Computed values

## Fm-3m TiN(100) on Fm-3m HfO2(110), fit 2
r²SCAN+rVV10 with HSE06 band edges results
remark: this method failed a lab check: a barrier's change between two metals on one substrate
electron barrier: 1.31 eV
hole barrier: 4.12 eV
experiment: TiN on HfO2: Schottky barrier for electrons 2.55 eV (film, thick HfO2 on thin SiO2, zero-field extrapolation, internal photoemission); TiN on HfO2 (monoclinic): Schottky barrier for holes 3.7 eV (film, insulator valence band maximum below TiN Fermi level, synchrotron valence band photoemission)

## Zn₀.₀₆₂₅Cd₀.₉₃₇₅Te/Zn₀.₁₈₇₅Cd₀.₆₈₇₅Mg₀.₁₂₅Te grown on CdTe(001)
HSE06 + SOC results
electron barrier from the first layer into the second: 0.139 eV
hole barrier from the first layer into the second: 0.0547 eV
theoretical first layer's gap: 1.27 eV
theoretical second layer's gap: 1.46 eV

## Fm-3m Co2FeAl(100) on C2/m Sr2Ru3O10(10-1)
r²SCAN+rVV10 results
work of separation: 4.65 J/m²
shortest distance across: 1.74 Å
contact potential: -1.14 eV

## film of R3m MoS₂(0001) on Pmc2₁ AlGaN₂(100) [wurtzite (11-20)]
r²SCAN+rVV10 results
work of separation: 0.381 J/m²
shortest distance across: 2.90 Å
interface dipole: -0.187 eV